First-principles data

crystal; space group; case; theory; electron affinity [eV]
ordered Cd0.5Hg0.5S0.5Te0.5; P3m1, No. 156; (11-20) surface, 4.5 Å slab; DFT (PBE); 3.82
rock-salt lithium bromide; -; (001) surface, 10.8 Å slab; SCAN; 1.13
zinc-blende Si0.5Ge0.5; -; (110) surface, 5.9 Å thick hydrogen-passivated film; DFT-LDA; 3.38
ordered AlP0.2As0.8; R3m, No. 160; (11-20) surface, 4.0 Å slab; DFT (PBE); 3.71
vacancy-ordered double perovskite cesium hexachloroplumbate(IV); Fm-3m, No. 225; (111) surface, 12.5 Å slab; DFT (PBE); 5.43
Na4OBr2; I4/mmm, No. 139; (001) surface, 14.5 Å slab; DFT-LDA; 2.34
cadmium telluride; -; (110) slab, ~9 Å thick, outermost Te replaced by S; r2SCAN meta-GGA; 4.31
HfSnO4; P2/c, No. 13; (001) surface, 10.6 Å slab; PBE+rVV10L; 3.84
ordered PbS0.75Se0.25; R-3m, No. 166; (10-10) surface, 4.9 Å slab; DFT (PBE); 3.35
ordered Sc0.5In0.25Al0.25N; P3m1, No. 156; (11-20) surface, 3.5 Å slab; HSEsol; 2.42
ordered Sn0.5Ge0.5N; Ima2, No. 46; (010) surface, 11.7 Å slab; SCAN; 3.84
CdAs; Pbca, No. 61; (001) surface, 8.0 Å slab; DFT-LDA; 4.02